Simulation summary

AlBNP (P3m1) by HSE06 → calculated band-gap energy 2.13 eV
ZrSi7C5Ge3 (Pm) by PBEsol → calculated band-gap energy 0.00 eV